## K3Fe2S4 (P1)
r2SCAN results
magnetic moment per atom: 0.00 Bohr magnetons per atom